Computed values

With r2SCAN+rVV10, we obtain for the etch step (*O)3SiF + PF5(g) → (*O)2SiF2 + *OPF4 (PF5 breaking the Si-O back bond) on α-cristobalite SiO2(101) at a single-silanol coverage of 4.9 groups/nm² (1.63 nm² cell) a change in the cell's outward dipole (with the products adsorbed, from the surface before the step) of -0.14 e Å. Calculations on the etch step (*Si)SiH3 + H(g) → *Si• + SiH4(g) (H• breaking the last Si-Si back bond) on Si(111) surface with each topmost Si atom bonded to one H atom (1.15 nm² cell) with r2SCAN+rVV10 yield a change in the cell's outward dipole (after the step, with any gaseous product gone, from the surface before the step) of -0.01 e Å. With r2SCAN+rVV10, we obtain for the etch step HF(g) → F (on 1 Si) + H (on 1 N), with the surface's N-Si parted (HF splitting its H-F bond, starting over Si and N) on bare β-Si3N4(10-10) (1.32 nm² cell) (remark: the product has a lower form) a change in the cell's outward dipole (with the products adsorbed, from the surface before the step) of 0.07 e Å. Calculations on the etch step (*Ge)(*GeH)2GeH + H(g) → (*GeH)2GeH2 + *Ge• (H• breaking the Ge-Ge back bond) on Ge(110) surface with each topmost Ge atom bonded to one H atom (1.36 nm² cell) with r2SCAN+rVV10 yield a change in the cell's outward dipole (with the products adsorbed, from the surface before the step) of -0.05 e Å.